Calculated properties

| crystal | symmetry | functional | result |
|---|---|---|---|
| InCu₂AgNi₂ | #156 | DFT-LDA | density of states within about 0.2 eV of the Fermi level 0.479 states/eV per atom |
| RhNi₄ | #87 | PBEsol+SOC | density of states within about 0.2 eV of the Fermi level 1.439 states/eV per atom; largest spin moment on one atom 0.739 μB; largest orbital moment on one atom, in size 0.049 μB |